Relaxed structures from a DFT study of these cases:
- the reaction Ga(THF)* + THF(g) → Ga(THF)2* at a top Ga atom (originally bonded to 3 F and 2 O) on fluorinated β-Ga2O3(010), with 11.6 F per nm²
- the reaction Ga(THF)2* + 3 F* → Ga vacancy + GaF3(THF)2(g) at a top Ga atom (originally bonded to 3 F and 2 O) on fluorinated β-Ga2O3(010), with 11.6 F per nm²
- the reaction Ga* + 3 F* → Ga vacancy + GaF3(g) at a top Ga atom (originally bonded to 3 F and 2 O) on fluorinated β-Ga2O3(010), with 11.6 F per nm²
- the reaction Ga* + 3 F* + 2 THF(g) → Ga vacancy + GaF3(THF)2(g) at a top Ga atom (originally bonded to 3 F and 2 O) on fluorinated β-Ga2O3(010), with 11.6 F per nm²
- the vacancy left by removing a top Ga atom (originally bonded to 3 F and 2 O) and 3 F on fluorinated β-Ga2O3(010), with 11.6 F per nm²
- a top Ga atom (originally bonded to 3 F and 2 O) carrying 1 THF on fluorinated β-Ga2O3(010), with 11.6 F per nm²
- a top Ga atom (originally bonded to 3 F and 2 O) carrying 2 THF on fluorinated β-Ga2O3(010), with 11.6 F per nm²

They can include metastable forms and reference structures, such as a clean host or a free molecule. Learned potentials proposed many of the starting structures, and made any amorphous part.

A slab (C8F32Ga48H16O58), relaxed in r2SCAN+rVV10 with the first 48 atoms held:
162
Lattice="11.595 0 0 -2.9132 11.8541 0 0 0 30" pbc="T T F"
F 0.421 1.846 6.002
F 6.207 1.847 6.006
F 2.45 10.017 6.001
F 8.243 10.016 6
F 1.438 5.93 6.186
F 7.235 5.929 6.186
F 4.337 5.929 6.371
F 10.134 5.93 6.371
Ga 0.072 5.023 7.224
Ga 5.868 5.022 7.224
Ga 2.802 6.839 7.224
Ga 8.6 6.838 7.224
F 1.545 0.019 7.572
F 7.342 0.02 7.572
Ga 1.18 1.976 7.566
Ga 6.975 1.976 7.567
O 1.456 3.825 7.609
F 4.438 3.794 7.647
O 7.253 3.825 7.608
F 10.237 3.793 7.646
O 1.418 8.035 7.608
O 7.216 8.034 7.609
F -1.565 8.067 7.646
F 4.232 8.066 7.645
Ga 1.692 9.885 7.566
Ga 7.489 9.884 7.566
F 1.327 11.842 7.574
F 7.126 11.844 7.573
O 0.003 5.939 8.832
O 2.871 5.923 8.832
O 5.801 5.938 8.832
O 8.669 5.922 8.832
O 2.711 2.022 8.922
O 8.508 2.022 8.923
Ga 2.882 4.02 8.894
Ga 8.68 4.019 8.893
Ga -0.009 7.841 8.893
Ga 5.79 7.84 8.894
O 0.161 9.838 8.921
O 5.959 9.839 8.92
Ga 4.268 1.071 9.055
Ga 10.066 1.071 9.054
O 0.104 1.823 9.086
O 5.9 1.823 9.087
O 2.77 10.037 9.085
O 8.567 10.038 9.085
Ga -1.396 10.79 9.053
Ga 4.402 10.79 9.053
O 4.18 3.951 10.342
Ga -0.045 4.874 10.348
Ga 5.771 4.853 10.314
Ga 2.906 7.031 10.312
Ga 8.731 7.005 10.329
O 9.954 3.966 10.375
O -1.262 7.871 10.414
O 4.528 7.892 10.383
O 1.339 8.016 10.443
Ga 1.337 1.857 10.543
O 7.324 3.832 10.486
O 1.533 3.86 10.458
O 7.154 8.011 10.486
O 10.054 0.048 10.58
O 4.262 0.07 10.6
Ga 7.103 1.855 10.588
Ga 1.522 10.007 10.559
Ga 7.351 9.997 10.569
O -1.396 11.81 10.577
O 4.42 11.811 10.575
Ga 2.992 4.072 11.813
O 2.845 5.974 11.842
Ga 8.788 4.028 11.892
O 0.025 5.875 11.906
O 5.865 5.873 11.859
O 8.623 5.95 11.862
Ga 5.7 7.792 11.899
O 0.116 1.981 12.031
O 2.776 2.105 11.988
O 8.555 2.06 12.005
Ga -0.073 7.795 11.975
O 0.07 9.779 11.977
O 5.908 9.78 12.01
O 2.743 9.902 12.044
Ga 10.128 1.067 12.113
O 5.932 1.913 12.132
O 8.523 9.95 12.094
Ga 4.331 10.785 12.098
Ga 4.314 1.025 12.21
Ga -1.458 10.831 12.152
O 4.217 4.078 13.308
O 10.006 4.051 13.389
Ga 5.847 4.84 13.369
Ga 8.623 6.942 13.385
Ga 2.83 7.017 13.361
O 4.481 7.75 13.411
O 1.319 7.958 13.358
Ga 1.37 1.948 13.482
O 1.552 3.903 13.487
O 7.384 3.877 13.534
Ga -0.004 4.946 13.489
O -1.397 7.815 13.457
O 7.079 7.918 13.524
Ga 1.484 9.86 13.528
O 1.531 0.105 13.591
Ga 7.146 1.865 13.625
Ga 7.3 9.969 13.579
O 4.337 11.81 13.635
O 10.141 0.035 13.653
O 1.333 11.775 13.653
Ga 3.021 3.993 14.698
F 8.766 9.698 14.831
F -0.056 2.135 14.855
O 8.553 2.072 14.913
Ga 8.888 3.937 14.867
F 2.815 5.887 14.866
F 5.873 5.878 14.88
F 8.541 5.875 14.886
Ga 5.633 7.871 14.88
F 2.97 9.685 14.881
O 5.936 9.743 14.907
O 0.169 9.892 14.924
O 2.873 2.129 14.969
F 5.713 2.186 14.987
F 0.053 5.793 15.023
Ga -0.082 11.759 14.997
Ga -1.179 8.728 15.065
Ga 4.448 10.764 15.148
Ga 10.045 1.045 15.193
F 4.07 4.018 16.245
F 1.642 0.019 16.326
F 4.305 0.253 16.343
Ga 4.273 2.085 16.36
F 9.573 4.008 16.489
F 4.981 7.702 16.494
F -1.567 7.876 16.519
F 4.305 11.656 16.63
H 1.164 2.538 16.729
H 7.015 3.56 16.676
F 10.221 0.391 16.785
C 1.619 2.902 17.647
C 6.524 3.607 17.648
H 1.868 3.962 17.581
O 5.632 2.431 17.717
H 5.904 4.498 17.713
O 2.886 2.172 17.836
H 8.201 1.473 18.081
H 6.009 0.473 18.289
H 3.06 0.173 18.387
H 0.692 0.428 18.376
H -0.274 2.645 18.634
H 8.45 3.88 18.554
C 6.149 1.466 18.704
C 2.684 1.095 18.821
C 7.498 3.407 18.786
C 7.589 1.884 18.885
C 0.788 2.534 18.853
C 1.193 1.079 19.091
H 5.562 1.605 19.615
H 3.262 1.377 19.704
H 1.043 3.165 19.708
H 7.097 3.834 19.708
H 7.988 1.542 19.84
H 0.977 0.741 20.105

A slab (C8F32Ga48H16O58), relaxed in r2SCAN+rVV10 with the first 48 atoms held:
162
Lattice="11.595 0 0 -2.9132 11.8541 0 0 0 30" pbc="T T F"
F 0.421 1.846 6.002
F 6.207 1.847 6.006
F 2.45 10.017 6.001
F 8.243 10.016 6
F 1.438 5.93 6.186
F 7.235 5.929 6.186
F 4.337 5.929 6.371
F 10.134 5.93 6.371
Ga 0.072 5.023 7.224
Ga 5.868 5.022 7.224
Ga 2.802 6.839 7.224
Ga 8.6 6.838 7.224
F 1.545 0.019 7.572
F 7.342 0.02 7.572
Ga 1.18 1.976 7.566
Ga 6.975 1.976 7.567
O 1.456 3.825 7.609
F 4.438 3.794 7.647
O 7.253 3.825 7.608
F 10.237 3.793 7.646
O 1.418 8.035 7.608
O 7.216 8.034 7.609
F -1.565 8.067 7.646
F 4.232 8.066 7.645
Ga 1.692 9.885 7.566
Ga 7.489 9.884 7.566
F 1.327 11.842 7.574
F 7.126 11.844 7.573
O 0.003 5.939 8.832
O 2.871 5.923 8.832
O 5.801 5.938 8.832
O 8.669 5.922 8.832
O 2.711 2.022 8.922
O 8.508 2.022 8.923
Ga 2.882 4.02 8.894
Ga 8.68 4.019 8.893
Ga -0.009 7.841 8.893
Ga 5.79 7.84 8.894
O 0.161 9.838 8.921
O 5.959 9.839 8.92
Ga 4.268 1.071 9.055
Ga 10.066 1.071 9.054
O 0.104 1.823 9.086
O 5.9 1.823 9.087
O 2.77 10.037 9.085
O 8.567 10.038 9.085
Ga -1.396 10.79 9.053
Ga 4.402 10.79 9.053
O 4.18 3.95 10.342
Ga -0.044 4.874 10.348
Ga 5.771 4.853 10.313
Ga 2.905 7.029 10.313
Ga 8.731 7.005 10.329
O 9.955 3.966 10.374
O -1.261 7.871 10.414
O 4.527 7.891 10.383
O 1.339 8.017 10.444
Ga 1.338 1.857 10.544
O 7.325 3.831 10.486
O 1.534 3.86 10.459
O 7.154 8.01 10.485
O 10.054 0.046 10.578
O 4.261 0.072 10.601
Ga 7.102 1.854 10.587
Ga 1.523 10.008 10.56
Ga 7.351 9.995 10.569
O -1.397 11.81 10.576
O 4.42 11.81 10.576
Ga 2.995 4.072 11.814
O 2.844 5.973 11.844
Ga 8.79 4.028 11.89
O 0.026 5.876 11.906
O 5.865 5.871 11.859
O 8.625 5.95 11.862
Ga 5.698 7.791 11.899
O 0.116 1.984 12.032
O 2.775 2.106 11.989
O 8.555 2.059 12.004
Ga -0.072 7.796 11.976
O 0.07 9.78 11.978
O 5.908 9.778 12.009
O 2.742 9.905 12.046
Ga 10.128 1.067 12.107
O 5.932 1.913 12.133
O 8.523 9.945 12.093
Ga 4.331 10.785 12.1
Ga 4.313 1.025 12.213
Ga -1.459 10.83 12.152
O 4.216 4.077 13.312
O 10.01 4.047 13.385
Ga 5.847 4.838 13.367
Ga 8.623 6.942 13.385
Ga 2.828 7.018 13.362
O 4.48 7.747 13.41
O 1.317 7.961 13.36
Ga 1.367 1.946 13.484
O 1.548 3.899 13.495
O 7.386 3.877 13.533
Ga -0.004 4.949 13.489
O -1.397 7.816 13.458
O 7.077 7.915 13.524
Ga 1.482 9.864 13.532
O 10.143 0.033 13.641
O 1.531 0.105 13.588
Ga 7.152 1.865 13.621
Ga 7.298 9.967 13.577
O 4.339 11.81 13.638
O 1.333 11.779 13.658
Ga 3.019 3.992 14.702
F 8.762 9.693 14.831
F -0.049 2.122 14.879
O 8.556 2.072 14.913
Ga 8.894 3.934 14.863
F 2.813 5.887 14.864
F 5.872 5.874 14.88
F 8.543 5.872 14.885
Ga 5.631 7.869 14.879
F 2.971 9.684 14.879
O 5.931 9.741 14.903
O 0.165 9.9 14.926
O 2.883 2.122 14.968
F 5.718 2.191 14.99
F 0.052 5.801 15.02
Ga -0.087 11.768 15.004
Ga -1.179 8.73 15.065
Ga 10.046 1.037 15.183
Ga 4.448 10.765 15.153
F 1.61 0.031 16.313
F 4.039 4.017 16.262
F 4.298 0.254 16.358
Ga 4.292 2.085 16.358
F 9.608 4.005 16.472
F 4.984 7.696 16.495
F -1.555 7.877 16.522
H 6.948 3.684 16.616
F 4.276 11.653 16.633
F 10.155 0.289 16.739
H 1.363 2.87 16.688
C 6.504 3.697 17.613
O 5.663 2.484 17.703
C 1.663 2.882 17.733
H 5.854 4.562 17.715
O 2.932 2.139 17.853
H 0.17 1.365 18.032
H 8.262 1.611 17.96
H 1.865 3.899 18.073
H 2.556 0.134 18.259
H 6.104 0.547 18.299
H 8.462 4.027 18.436
C 0.683 2.132 18.613
C 6.244 1.551 18.685
C 7.535 3.525 18.705
C 2.767 1.043 18.819
C 7.679 2.005 18.794
H -0.057 2.807 19.042
H 3.704 0.96 19.363
H 5.702 1.703 19.622
H 7.16 3.933 19.646
C 1.59 1.482 19.658
H 8.134 1.673 19.727
H 1.118 0.634 20.154
H 1.901 2.206 20.415

A slab (C8F32Ga48H16O58), relaxed in r2SCAN+rVV10 with the first 48 atoms held:
162
Lattice="11.595 0 0 -2.9132 11.8541 0 0 0 30" pbc="T T F"
F 0.421 1.846 6.002
F 6.207 1.847 6.006
F 2.45 10.017 6.001
F 8.243 10.016 6
F 1.438 5.93 6.186
F 7.235 5.929 6.186
F 4.337 5.929 6.371
F 10.134 5.93 6.371
Ga 0.072 5.023 7.224
Ga 5.868 5.022 7.224
Ga 2.802 6.839 7.224
Ga 8.6 6.838 7.224
F 1.545 0.019 7.572
F 7.342 0.02 7.572
Ga 1.18 1.976 7.566
Ga 6.975 1.976 7.567
O 1.456 3.825 7.609
F 4.438 3.794 7.647
O 7.253 3.825 7.608
F 10.237 3.793 7.646
O 1.418 8.035 7.608
O 7.216 8.034 7.609
F -1.565 8.067 7.646
F 4.232 8.066 7.645
Ga 1.692 9.885 7.566
Ga 7.489 9.884 7.566
F 1.327 11.842 7.574
F 7.126 11.844 7.573
O 0.003 5.939 8.832
O 2.871 5.923 8.832
O 5.801 5.938 8.832
O 8.669 5.922 8.832
O 2.711 2.022 8.922
O 8.508 2.022 8.923
Ga 2.882 4.02 8.894
Ga 8.68 4.019 8.893
Ga -0.009 7.841 8.893
Ga 5.79 7.84 8.894
O 0.161 9.838 8.921
O 5.959 9.839 8.92
Ga 4.268 1.071 9.055
Ga 10.066 1.071 9.054
O 0.104 1.823 9.086
O 5.9 1.823 9.087
O 2.77 10.037 9.085
O 8.567 10.038 9.085
Ga -1.396 10.79 9.053
Ga 4.402 10.79 9.053
O 4.171 3.959 10.348
Ga -0.041 4.844 10.315
Ga 5.765 4.855 10.314
Ga 2.917 7.024 10.316
Ga 8.715 6.998 10.337
O 9.946 3.97 10.382
O -1.276 7.877 10.382
O 4.526 7.894 10.382
O 1.537 3.846 10.457
O 7.324 3.843 10.488
O 1.345 8.01 10.458
O 7.147 8.009 10.47
O 4.271 0.074 10.607
O 10.059 0.059 10.587
Ga 1.337 1.841 10.559
Ga 7.107 1.858 10.59
Ga 1.524 10.017 10.553
Ga 7.349 10.001 10.577
O -1.385 11.795 10.591
O 4.412 11.811 10.577
Ga 2.99 4.071 11.825
O 5.855 5.88 11.849
Ga 8.771 4.064 11.898
O 0.054 5.865 11.853
O 2.827 5.982 11.856
O 8.628 5.99 11.899
Ga -0.084 7.783 11.895
Ga 5.712 7.804 11.9
O 2.78 2.107 12.002
O 8.556 2.08 12.004
O 0.1 9.752 11.97
O 5.914 9.781 11.998
O 2.759 9.871 12.041
Ga 10.135 1.085 12.117
O 5.929 1.925 12.129
O 0.138 1.985 12.062
O 8.529 9.914 12.075
Ga 4.353 10.779 12.099
Ga 4.315 1.03 12.225
Ga -1.454 10.782 12.163
O 4.223 4.115 13.315
O 10.006 4.065 13.397
Ga 0.006 4.903 13.4
Ga 5.854 4.882 13.375
Ga 2.843 6.989 13.39
Ga 8.642 7.051 13.418
O -1.298 7.745 13.404
O 4.466 7.752 13.406
Ga 1.415 1.922 13.524
O 1.565 3.922 13.492
O 7.38 3.901 13.545
O 1.29 7.911 13.494
O 7.034 7.901 13.493
Ga 1.543 9.912 13.509
O 10.14 0.045 13.648
O 1.517 0.063 13.594
Ga 7.144 1.871 13.617
Ga 7.366 9.975 13.636
O 4.323 11.817 13.625
O 1.285 11.783 13.661
Ga 3.052 4.002 14.721
F 8.718 9.552 14.767
F -0.047 2.147 14.869
O 8.566 2.091 14.886
Ga 8.863 3.966 14.863
F 0.106 5.934 14.885
F 2.819 5.887 14.92
F 5.879 5.899 14.898
F 8.589 5.928 14.887
Ga 5.621 7.901 14.877
Ga -0.268 8.019 14.926
F 3.007 9.684 14.865
O 0.267 9.769 14.892
O 5.922 9.761 14.905
F 5.691 2.124 14.962
O 2.836 2.169 14.961
Ga -0.192 11.543 15.021
Ga 10.055 1.056 15.183
Ga 4.459 10.796 15.157
F 4.141 3.96 16.248
F 1.54 0.045 16.295
F 4.174 0.169 16.325
Ga 4.222 2.002 16.324
F 9.549 4.054 16.483
F 4.903 7.726 16.465
F -0.758 7.69 16.559
F 4.225 11.718 16.61
H 7.365 2.686 16.723
H 1.207 2.805 16.707
F 10.128 0.411 16.788
H 6.371 4.084 17.288
C 6.762 3.097 17.53
O 5.602 2.199 17.689
C 1.68 3.059 17.655
H 2.055 4.082 17.657
O 2.841 2.169 17.824
H 0.452 0.67 18.222
H 2.78 0.146 18.318
H 5.668 0.247 18.404
H 7.972 0.897 18.566
H -0.263 2.981 18.573
H 8.522 3.281 18.74
C 2.486 1.09 18.767
C 5.861 1.246 18.785
C 0.769 2.729 18.815
C 7.48 2.986 18.851
C 0.995 1.227 18.984
C 7.302 1.502 19.177
H 5.166 1.507 19.584
H 7.007 3.619 19.605
H 3.05 1.285 19.681
H 1.068 3.281 19.71
H 0.704 0.865 19.97
H 7.47 1.273 20.229

A molecule (C8F3GaH16O2), relaxed in r2SCAN+rVV10:
30
C8F3GaH16O2
Ga -0.578 0.567 0.629
F 0.367 -0.453 -0.489
F -2.319 0.272 0.614
F 0.347 1.724 1.59
O -0.84 2.025 -0.827
C -1.52 1.608 -2.038
C -0.41 1.232 -3.021
C 0.849 1.942 -2.47
C 0.336 2.741 -1.278
H -2.104 2.464 -2.388
H -2.19 0.799 -1.761
H -0.258 0.155 -3.031
H -0.662 1.556 -4.031
H 1.577 1.203 -2.14
H 1.322 2.591 -3.207
H 0.009 3.745 -1.568
H 1.012 2.805 -0.43
O -0.38 -0.822 2.16
C 0.956 -1.068 2.664
C 1.479 -2.245 1.846
C 0.201 -2.977 1.37
C -0.947 -2.135 1.925
H 0.857 -1.317 3.725
H 1.51 -0.14 2.556
H 2.042 -1.886 0.987
H 2.128 -2.882 2.446
H 0.166 -2.996 0.283
H 0.145 -4.001 1.738
H -1.3 -2.508 2.891
H -1.792 -1.999 1.256
